Calculated properties

- β-trisilicon tetranitride (P6$_3$/m, hexagonal), $\mathrm{Si_{N}}$-$\mathrm{B_{Si}}$, charge +1, C1 symmetry: HSE06 at r2SCAN's lattice mean distance from B to 3 N neighbours (for the defect's B) 1.524 Å